Computed values

At the HSE06 level, BaZnS2 (R-3m) shows a volume of 37.0 Å³ per atom.